Simulation summary

r²SCAN+D3(BJ) gives a substitutional Li impurity at the K site (Li_K) in HgKRbTe (F-43m) (1 in 8) a ΔE_sub of 0.8 eV. DFT-LDA predicts that Te substituting for Br in KIBr2 (R-3m) (1 in 14) (remark: doubtful: it includes the strain energy of another functional's geometry) has a ΔE_sub of 1.3 eV. HSE predicts that a substitutional Hf impurity at the In site (Hf_In) in rock-salt indium monoarsenide (Fm-3m) (1 in 16) (remark: doubtful) has a ΔE_sub of -1.9 eV. MACE-MPA-0 (machine-learned potential) gives a substitutional Ag impurity at the Pt site (Ag_Pt) in BPt2 (P63/mmc) (1 in 16) a ΔE_sub of 0.5 eV.